DFT results

| Crystal | Symmetry | Case | Method | Result |
|---|---|---|---|---|
| B6GaO18ScSr6 | R-3, #148 | - | DFT (r2SCAN) | largest principal value of the r2SCAN BTE lattice thermal conductivity tensor at 300 K 3.21 W/mK |
| N6WZr3 | Cmc2_1, #36 | - | DFT (r2SCAN) | largest principal value of the r2SCAN BTE lattice thermal conductivity tensor at 300 K 7.74 W/mK |
| BiLiO6Si2 | C2/c, #15 | - | DFT (r2SCAN) | largest principal value of the r2SCAN BTE lattice thermal conductivity tensor at 300 K 3.34 W/mK |
| Al3As2CuSe2 | P-4m2, #115 | - | DFT (r2SCAN) | largest principal value of the r2SCAN BTE lattice thermal conductivity tensor at 300 K 12.36 W/mK |
| Cu2CdGeTeS3 | Cm | - | DFT (r2SCAN) | largest principal value of the r2SCAN BTE lattice thermal conductivity tensor at 300 K 3.73 W/mK |
| Mg4STe3 | P-43m, #215 | - | r2SCAN+rVV10 | largest principal value of the r2SCAN BTE lattice thermal conductivity tensor at 300 K 9.62 W/mK |
| niobium dioxyfluoride | Cc, #9 | - | DFT (r2SCAN) | largest principal value of the r2SCAN BTE lattice thermal conductivity tensor at 300 K 3.90 W/mK |
| BiGa2S4 | P4/nnc, #126 | - | DFT (r2SCAN) | largest principal value of the r2SCAN BTE lattice thermal conductivity tensor at 300 K 7.28 W/mK |
| lithium metaborate | I-42d, #122 | - | DFT (r2SCAN) | largest principal value of the r2SCAN BTE lattice thermal conductivity tensor at 300 K 37.73 W/mK |
| BaF6Mg2 | P4/mmm, #123 | - | DFT (r2SCAN) | largest principal value of the r2SCAN BTE lattice thermal conductivity tensor at 300 K 4.52 W/mK |
| BaCuSiTe3 | Pc, #7 | - | DFT (r2SCAN) | largest principal value of the r2SCAN BTE lattice thermal conductivity tensor at 300 K 0.37 W/mK |
| LiGaTeS | I212121 | - | DFT (r2SCAN) | largest principal value of the r2SCAN BTE lattice thermal conductivity tensor at 300 K 5.87 W/mK |
| CsDyS2 | P6_3/mmc, #194 | - | DFT (r2SCAN) | largest principal value of the r2SCAN BTE lattice thermal conductivity tensor at 300 K 4.36 W/mK |
| AgCdCuSiTe4 | I-4, #82 | - | DFT (r2SCAN) | largest principal value of the r2SCAN BTE lattice thermal conductivity tensor at 300 K 2.21 W/mK |
| AlKTe2 | I4/mcm, #140 | - | r2SCAN+rVV10 | largest principal value of the r2SCAN BTE lattice thermal conductivity tensor at 300 K 4.77 W/mK |
| HoTe4Tl | P4/nbm, #125 | - | DFT (r2SCAN) | largest principal value of the r2SCAN BTE lattice thermal conductivity tensor at 300 K 0.77 W/mK; lattice thermal conductivity enhancement on isotopic purification at 300 K (r2SCAN) 0.61 % |
| AgAlHg2S4 | I-4, #82 | - | DFT (r2SCAN) | largest principal value of the r2SCAN BTE lattice thermal conductivity tensor at 300 K 0.48 W/mK |
| bismutocolumbite (bismuth niobate) | - | - | DFT (r2SCAN) | largest principal value of the r2SCAN BTE lattice thermal conductivity tensor at 300 K 3.09 W/mK; lattice thermal conductivity enhancement on isotopic purification at 300 K (r2SCAN) 0.18 % |
| BeGeAs2 | I-42d | - | DFT (r2SCAN) | largest principal value of the r2SCAN BTE lattice thermal conductivity tensor at 300 K 46.46 W/mK; lattice thermal conductivity enhancement on isotopic purification at 300 K (r2SCAN) 5.92 % |
| BaMg2P2 | P-3m1 | - | DFT (r2SCAN) | largest principal value of the r2SCAN BTE lattice thermal conductivity tensor at 300 K 7.11 W/mK |
| dolomite-type B2CaO6Sn | - | - | DFT (r2SCAN) | largest principal value of the r2SCAN BTE lattice thermal conductivity tensor at 300 K 12.91 W/mK |
| CuTe2Y | P3m1, #156 | temperature: 300 | DFT (r2SCAN) | largest principal value of the r2SCAN BTE lattice thermal conductivity tensor at 300 K 4.24 W/mK; direction-averaged phonon thermal conductivity of the isotopically pure crystal at 300 K from the Boltzmann transport equation with r2SCAN 3.89 W/mK; four-phonon scattering rate of heat-carrying phonons normalized to their total rate at 300 K (Boltzmann equation, r2SCAN functional) 11.3 %; MFP below which phonons contribute 50% of κ_lat at 300 K (r²SCAN, BTE) 57.2 nm; BTE-calculated LTC along the a axis at 300 K using r2SCAN 4.24 W/mK; b-axis κl at T = 300 K obtained by solving the BTE with the r²SCAN functional 4.24 W/mK |
| BeO4Rh2 | Pnma, #62 | - | DFT (r2SCAN) | largest principal value of the r2SCAN BTE lattice thermal conductivity tensor at 300 K 74.92 W/mK; lattice thermal conductivity enhancement on isotopic purification at 300 K (r2SCAN) 0.48 % |
| GeS6Si2 | C2/c, #15 | - | DFT (r2SCAN) | largest principal value of the r2SCAN BTE lattice thermal conductivity tensor at 300 K 3.41 W/mK |